{"compound": "rearranged bare monoclinic HfO2(001) after adsorption of 2.8 HBr/nm²", "system": "in-plane supercell area: 1.05 nm2", "method": "r²SCAN+rVV10", "remark": "from a provisional projection", "mean ICOHP of the intact O–Hf back bonds before modification, for surface O bonded to 1 H of the added atoms [eV]": -6.96, "final-state average ICOHP of the unbroken back bonds to Hf of surface O atoms having 1 added H neighbors [eV]": -4.59}